Calculated properties

Ni3Au2CuSn6 in P-31m, (10-10) surface, 6.1 Å film by r2SCAN+rVV10 → mean density of states in a window of roughly ±0.2 eV centred on E$_F$ 0.517 states/eV per atom
Co$_2$Ge in Pnma, (100) face, 7.4 Å slab by HSE06 → mean density of states in a window of roughly ±0.2 eV centred on E$_F$ 0.235 states/eV per atom, electron spin polarization in an energy window around E$_F$ 49.57 %, largest local spin magnetic moment μ$_{spin}$ 1.972 μ_B
Ir$_3$Cu$_4$Al$_3$ in P2/m by HSE06 → mean density of states in a window of roughly ±0.2 eV centred on E$_F$ 0.356 states/eV per atom
ZrAgAl in Cmcm, (010) face, 8.0 Å slab by r2SCAN+SOC → mean density of states in a window of roughly ±0.2 eV centred on E$_F$ 0.534 states/eV per atom
Pu$_2$Rh$_2$In in P4/mbm by r2SCAN → mean density of states in a window of roughly ±0.2 eV centred on E$_F$ 1.230 states/eV per atom, electron spin polarization in an energy window around E$_F$ 65.84 %, largest local spin magnetic moment μ$_{spin}$ 4.672 μ_B
Zr$_2$NiCu in P2$_1$/m, (010) face, 8.3 Å slab by vdW-DF-C09 → mean density of states in a window of roughly ±0.2 eV centred on E$_F$ 0.984 states/eV per atom
Sn$_4$PSe$_3$ in I4/mmm, (100) face, 8.7 Å slab by r2SCAN → mean density of states in a window of roughly ±0.2 eV centred on E$_F$ 0.260 states/eV per atom
La$_2$O in P4/mmm, (110) face, 12.8 Å slab by r2SCAN+SOC → mean density of states in a window of roughly ±0.2 eV centred on E$_F$ 0.877 states/eV per atom
NbMnFeAl in F-43m, (110) face, 4.2 Å slab by LDA → mean density of states in a window of roughly ±0.2 eV centred on E$_F$ 1.162 states/eV per atom, electron spin polarization in an energy window around E$_F$ -38.47 %, largest local spin magnetic moment μ$_{spin}$ 1.957 μ_B
B1 YSe, (001) face, 14.2 Å slab by LDA → mean density of states in a window of roughly ±0.2 eV centred on E$_F$ 0.435 states/eV per atom
Mg$_3$Zn$_2$Sn in P4/mmm, (110) face, 7.0 Å slab by LDA → mean density of states in a window of roughly ±0.2 eV centred on E$_F$ 0.374 states/eV per atom
SrAu$_6$Ge in R-3m, (11-20) face, 10.3 Å slab by PBEsol → mean density of states in a window of roughly ±0.2 eV centred on E$_F$ 0.309 states/eV per atom